Simulation summary

DFT (r2SCAN) run on amorphous Ga-Zn-O with Ga:Zn = 1:1, O atom (bonded to 3 Ga; 3.82 Å from the defect) at interstitial H (charge +1; as a hydroxyl; nearest metals Zn at 2.2 Å, Ga at 2.3 Å, Zn at 2.4 Å, Zn at 2.6 Å and Ga at 2.6 Å) (remark: not checked against measurements; a learned potential made the glass; without the cell's charged background, about 0.2 eV higher per unit of positive charge; with the core hole its sign may differ) finished: initial-state O 1s binding-energy shift (relative to its element's mean in the defect-free film) = 0.81 eV, initial-state O 1s binding-energy shift (relative to the same atom without the defect) = 0.01 eV